At the DFT-r2SCAN level, Ga₄Hf₁₀Sc₂C₇Br [No. 166] shows an incompressibility of 147 GPa.